RbNb4O10 [P21/c]
functional: r2SCAN
mass per unit volume: 4.03 g/cm³
formation energy with respect to competing phases: 38 meV/atom
cohesive energy E_c: 6.47 eV per atom
electronic density of states at the Fermi level N(E_F): 0.16 per eV per atom

Cu2BeSnTe4 [I-4, no. 82], (112)-oriented surface
functional: r2SCAN+rVV10
remark: may be polar
surface energy σ: 0.51 J/m^2